First-principles data

Calculations on the reaction O-H* + HfCpCl3 → O-HfCl3* + CpH (HfCpCl3 = trichloro(cyclopentadienyl)hafnium) at a full inhibitor layer of aniline (bound by aniline + OH* → C6H6N* + H2O; 4.2 per nm²), less one molecule per cell, on amorphous HfO2 surface bearing 6.7 OH groups per nm² (supercell area of 1.19 nm²) with HSE06-D3(BJ)//r2SCAN+rVV10 (remark: not checked against measurements; one patch of a glass that a learned potential made) yield a transition-state energy referenced to the reactants at infinite separation of 0.60 eV, an activation barrier relative to the adsorbed state of 1.53 eV, a ΔE_TS, inhibited minus uninhibited surface, each at its best site of 1.91 eV, an E(adsorbed products) − E(separated reactants) of 0.03 eV and a net reaction energy with reactants and products at infinite separation of 0.40 eV.
Calculations on the reaction Hf(MeCp)2Me(OMe) → Hf(MeCp)2(OMe)* + Me* (Hf(MeCp)2Me(OMe) = methoxo(methyl)bis(methylcyclopentadienyl)hafnium) at a full inhibitor layer of aniline (bound by aniline → C6H6N* + ½ H2; 2.7 per nm²) on clean W(110) (supercell area of 1.48 nm²) with rev-vdW-DF2//r2SCAN+rVV10 (remark: not checked against measurements; from a constrained structure, not a true saddle; its electronic state is in doubt) yield a transition-state energy referenced to the reactants at infinite separation of 2.37 eV, an activation barrier relative to the adsorbed state of 3.23 eV and a ΔE_TS, inhibited minus uninhibited surface, each at its best site of 4.91 eV.
With r2SCAN+rVV10, we obtain for MoCl5 adsorbed on a full inhibitor layer of isopropanol (bound by iPrOH → C3H7O* + ½ H2; 5.0 per nm²) on clean TiN(100) (supercell area of 1.78 nm²) (remark: not checked against measurements; the adsorbed precursor is ionized, so this holds only at about one per cell) a molecular adsorption energy (negative if bound) of -2.15 eV.
Calculations on the reaction O-H* + RuCpEt(CO)2 → O-Ru(C5H5)(CO)2* + C2H6 (RuCpEt(CO)2 = dicarbonyl(cyclopentadienyl)(ethyl)ruthenium) at a full inhibitor layer of acetic acid (bound by AcOH + OH* → C2H3O2* + H2O; 3.4 per nm²), less one molecule per cell, on amorphous SiO2 surface bearing 4.1 OH groups per nm² (1.45 nm² slab cell, gas phase at 10 Pa) with transition-state theory on optB88-vdW//r2SCAN+rVV10 (remark: not checked against measurements; one patch of a glass that a learned potential made; the slab has a lower form; with estimated vibrations) yield a log10 of the first-order rate constant for reaction of the adsorbed species, in s⁻¹, at 250 °C of -0.6.